Computed values

Task: estimate the DFT-PBEsol result for a lone Pb adatom on an octahedrally coordinated (1T) PtS2 monolayer (remark: the same calculation in r2SCAN+rVV10 missed its lab check on metal adatoms).
Answer: adsorption energy from the free atom (negative if bound) -1.859 eV

Q: What does HSE06+D3(BJ)//r²SCAN+rVV10 give for a single Mn atom adsorbed on monolayer MoSe2 (remark: the same calculation in r2SCAN+rVV10 missed its lab check on metal adatoms)?
A: The adsorption energy from the free atom (negative if bound) is -0.798 eV.

Q: What does rev-vdW-DF2 give for a single Ge adatom on bare CoSi2(111), ending in a Si-Co-Si trilayer (remark: not checked against measurements)?
A: The adsorption energy from the free atom (negative if bound) is -4.536 eV.

Q: What does DFT-PBEsol give for an isolated Ta adatom on Ir(111) under 1.5% biaxial tensile strain (remark: the same calculation in r2SCAN+rVV10 missed its lab check on metal adatoms)?
A: The adsorption energy from the free atom (negative if bound) is -9.025 eV.

Task: estimate the DFT-PBEsol result for a single Co adatom on Ru(0001) with Pb in a quarter of its top layer (remark: the same calculation in r2SCAN+rVV10 missed its lab check on metal adatoms; a lower site may have been missed; the adatom is metastable, as it's lower once it enters or rearranges the surface; the added element's arrangement is assumed).
Answer: adsorption energy from the free atom (negative if bound) -4.475 eV

Q: What does HSE06+D3(BJ)//r²SCAN+rVV10 give for a single Ni adatom on bare β-Si3N4(0001) (remark: the same calculation in r2SCAN+rVV10 missed its lab check on metal adatoms; functionals disagree on its spin; the surface is metastable, as it has a lower form)?
A: The adsorption energy from the free atom (negative if bound) is -3.960 eV.

Q: What does HSE06+D3(BJ)//r²SCAN+rVV10 give for a single F adatom on monolayer 1T-HfS2 (remark: not checked against measurements; the program warned about an electronic state; may depend on the cell and k-mesh)?
A: The adsorption energy from the free atom (negative if bound) is -1.915 eV.

Q: What does r²SCAN+rVV10 give for one adsorbed Ti atom on a (111)-oriented Rh substrate compressed by 1.5% along both in-plane directions (remark: this method missed its lab check on metal adatoms; the slab's magnetism may be an artefact)?
A: The adsorption energy from the free atom (negative if bound) is -6.126 eV.

Q: What does rev-vdW-DF2 give for a single Pb adatom on monolayer 1T-SnS2 (remark: the same calculation in r2SCAN+rVV10 missed its lab check on metal adatoms)?
A: The adsorption energy from the free atom (negative if bound) is -2.785 eV.

Q: What does RPBE give for one Cu adatom on 0.25 ML Cl/Co(0001) (remark: the same calculation in r2SCAN+rVV10 missed its lab check on metal adatoms; a lower site may have been missed; the adatom is metastable, as it's lower once it enters or rearranges the surface; the added element's arrangement is assumed)?
A: The adsorption energy from the free atom (negative if bound) is -2.233 eV.

Task: estimate the RPBE result for Re_1 on clean RuAl(110) (remark: the same calculation in r2SCAN+rVV10 missed its lab check on metal adatoms).
Answer: adsorption energy from the free atom (negative if bound) -4.866 eV

Q: What does DFT-PBEsol give for a single Pt adatom on monolayer 1T-PtSe2 (remark: the same calculation in r2SCAN+rVV10 missed its lab check on metal adatoms)?
A: The adsorption energy from the free atom (negative if bound) is -3.668 eV.